Computed values

## SrInGa (space group P3m1)
PET-MAD-S 1.6 (machine-learned potential) results
remark: doubtful: it relaxed to a cell whose proportions differ from the given one's by over 8%; without LO-TO splitting
highest Γ-point phonon frequency: 203 cm^-1

## MnAu2Ga (space group Fm-3m), +2.4% uniaxial strain along [110]
HISS results
magnetization M: 1.13 μB/atom